vitreous As2Se3, reaction As-As + HF → As-F + H-As of one molecule with one As-As bond, at one 2.57 Å bond picked for a low product, with the attacked As bonded to 2 Se and 1 As, and the leaving As to 2 Se and 1 As at angles of 97° and 98° to the bond, in the product by r2SCAN+rVV10 (remark: a learned potential made the glass) → attacked-As Bader charge 0.94 e, Bader charge on the leaving As atom 0.68 e, q_Bader(F of the molecule) -0.73 e, Bader charge of the transferred hydrogen -0.23 e
Pd segregant at the N-terminated Ru(0001)/TiN(111) coincidence interface, one impurity atom per 1.01 nm², near-coincidence match of 16:13 surface cells, in-plane rotation 13.9°, misfit accommodated by straining TiN 0.3% and 0.3% by DFT (r2SCAN) (remark: this method missed its lab check; an idealized interface, with no sites tried inside the TiN) → change in Griffith work of interfacial separation per solute atom (Rice-Wang, negative if embrittling), solute on the ruthenium fracture surface -0.45 eV, change in ideal work of separation per area, solute remaining on the Ru surface -0.07 J m⁻²
reaction HCOOH* → HCO* + OH* on Ru(0001) precovered with 2.9 tmm per nm², 1.02 nm² cell, tmm: trimethylenemethane by optB88-vdW//rev-vdW-DF2 (remark: the same calculation in rev-vdW-DF2 missed its lab check on clean surfaces' barriers; an adsorbed state may be short-lived) → reverse barrier height, E_b,rev, from products at infinite separation on the surface 0.46 eV
polar tetragonal (P4mm) KNbO3(001) slab between the (001) faces of two short-circuited gold electrodes, 16 cation planes thick, ending in NbO2 below and KO above, fcc Au strained to fit the film, abrupt single-domain model, polarized toward the top interface by TASK on r2SCAN+rVV10 geometries (remark: not checked against measurements; sensitive to the k-mesh; a band edge is near the Fermi level in r2SCAN+rVV10, so carriers may spill into the film) → electric field across the film thickness (negative when opposing the polarisation) 4.3 MV/cm